Computed values

Task: estimate the PBE+D3 result for LuCo3 in R-3m.
Answer: enthalpy of formation -0.23 eV atom⁻¹

Q: What does optB86b-vdW give for CsTbCdSe3 in Cmcm?
A: The enthalpy of formation is -1.41 eV atom⁻¹.

Q: What does LAK give for 1T-ZrS2 in P-3m1?
A: The enthalpy of formation is -1.79 eV atom⁻¹.
Experimentally, ZrS2 (P-3m1) has a formation enthalpy of -1.9948 eV/atom (α, 298 K).

Q: What does RPBE give for MoSi2-type Hf2Cu in I4/mmm?
A: The enthalpy of formation is -0.16 eV atom⁻¹.

Q: What does PBE give for Li2GeO3 in Cmc21?
A: The enthalpy of formation is -1.97 eV atom⁻¹.

Q: What does optB88-vdW give for Cs2AgBiCl6 double perovskite in Fm-3m?
A: The enthalpy of formation is -1.59 eV atom⁻¹.

Q: What does PBEsol give for YCl3 in C2/m?
A: The enthalpy of formation is -2.35 eV atom⁻¹.
Experimentally, it has a formation enthalpy of -1000 kJ/mol, or -2.5911 eV/atom (single crystal, 298 K).

Q: What does vdW-DF-cx give for BaHgSe2 in Pmc21?
A: The enthalpy of formation is -1.18 eV atom⁻¹.